Ni2Co7 (No. 162), neutral nickel vacancy defect, periodic cell with 27 atoms; mBEEF; density of states within about 0.4 eV of the Fermi energy 0.850 states/eV per atom; degree of spin polarisation around EF -64.81 %; total spin magnetic moment of the cell 42.71 Bohr magnetons; maximum site-projected spin moment 1.950 Bohr magnetons
Hg3BeS4 (No. 121); WC; electron effective mass m* 0.06 mₑ
Al3In3PAs5 (No. 6); r2SCANh; calculated maximum gap around the Fermi energy 1.661 eV; calculated electronic gap between occupied and empty levels 1.661 eV
Sc2SnO2 (I4/mmm); WC; density of states within about 0.4 eV of the Fermi energy 0.168 states/eV per atom
Cd3Au7 (No. 12); DFT (r2SCAN) (remark: doubtful: the k-mesh, or the interpolation on it, may be too coarse); a 15.14 Å; b 4.210 Å; unit cell dimension c 5.846 Å; lattice angle β of the conventional cell 101.9 deg
Ir3Sc4(0001) (No. 166), film 21.9 angstroms in thickness; DFT (r2SCAN); average nearest-neighbor distance ⟨dNN⟩ 2.728 Å; film thickness (nucleus to nucleus) 20.12 Å; shortest nearest-neighbor distance 2.680 Å
W2Mo2P5As3 (Cm); DFT (r2SCAN); a 15.31 Å; b 3.214 Å; unit cell dimension c 10.23 Å
Sc2SbS(001) (No. 62), film 13.1 angstroms in thickness; vdW-DF-cx (remark: doubtful: it includes the strain energy of another functional's geometry); surface energy per unit area 1.67 J/m2
Cu4BaO4 (No. 125), lanthanum substituting for barium, substituted fraction x = 1/4; r2SCAN+D3(BJ)-ATM; density of states within about 0.4 eV of the Fermi energy 0.532 states/eV per atom; degree of spin polarisation around EF -29.27 %; total spin magnetic moment of the cell 6.891 Bohr magnetons; maximum site-projected spin moment 0.353 Bohr magnetons
Al2InNAs2, (11-20) film, thickness: approx. 8 Å, indexing: ordered cell, substitution: P for outermost As; DFT (r2SCAN); ionization energy 5.56 eV
Al4Ni2MoNb (No. 115), neutral nickel-on-aluminum antisite (next to 4 Al, 4 Nb and 4 Ni), 32-atom cell, chemical potentials of the pure elements; r2SCAN+rVV10; E_form 0.35 eV
ordered In0.5Ga0.5Se0.75Te0.25 (No. 6); r2SCAN+D3(BJ); E_form -0.58 eV/atom
Al15GeC8O8 (No. 166); hybrid DFT (HSE06); calculated maximum gap around the Fermi energy 1.284 eV; calculated electronic gap between occupied and empty levels 0.000 eV
Ni2Ru4Sc5Hf (No. 139); DFT (PBEsol); bulk modulus B0 152 GPa
Ag3CuCa4Te4F4 (No. 121); PET-MAD-S 1.6+D3(BJ) (machine-learned potential); bulk modulus B0 61 GPa
InSb3S2Te4 (No. 1), sheet, 1 monolayer; r2SCAN+D3(BJ); electron effective mass m* 0.46 mₑ